WC predicts that the (0 1 0) face of lithium metatitanate (C2/c) (8.6 Å film) has an EA of 4.15 eV.
DFT-PBEsol predicts that the (0 1 0) face of Al6Cu2NiPt (Cm) (6.2 Å film) has a DOS within ~0.2 eV of EF of 0.417 states/eV per atom.
MACE-MPA-0 (machine-learned potential) predicts that MgCaBa6 (I4/mmm) has a V/N of 54.3 A^3/atom.
DFT (LDA) gives a Se-for-Nb substitution in 2H-niobium disulfide (P63/mmc) (1 in 8) (remark: doubtful: the cells may differ in a second way, such as a distortion that only some of them made, so their differences needn't come from the stated change) a DOS within ~0.4 eV of EF of 0.566 states/eV per atom.
DFT-PBEsol gives the neutral Sr self-interstitial in strontium metatantalate (P4/mmm) (36-atom cell) (remark: doubtful) a net spin magnetic moment per cell of 0.188 μ_B and a maximum spin magnetic moment on a single atom of 0.011 μ_B.
DFT-r2SCAN predicts that Zn2RuSi (P63/mmc) has a V/N of 14.6 A^3/atom.
vdW-DF-cx gives a Ru-for-vanadium substitution in gurimite (barium orthovanadate) (1 in 8) (remark: doubtful: it includes the strain energy of another functional's geometry) a substitution energy of 7.59 eV.
DFT-HSE06 gives the (1 0 0) face of Pd2SrP4 (I4/mmm) (6.9 Å film) (remark: doubtful: it includes the strain energy of another functional's geometry) a surface energy of 0.51 J/m².
DFT-HSE06 gives Mg6ZnGa (I4/mmm) (remark: doubtful) a DOS within ~0.4 eV of EF of 0.331 states/eV per atom.
PET-MAD-S 1.6 (machine-learned potential) predicts that Cu3AgPb2Te6 (P1) has a bulk modulus K of 43 GPa.
optB88-vdW gives the (1 0 0) face of Ga3PtBa (I4mm) (8.9 Å film) a work function Φ of 3.70 eV.
DFT-r2SCAN gives a neutral vacancy on the Pd sublattice (4-fold site) in AuPd2AgO4 (P2/m) (24-atom cell) an avg. 1NN radial relaxation around the defect (+ outward, − inward) of 0.167 Å and a maximum displacement of a host atom from its unrelaxed position of 0.722 Å.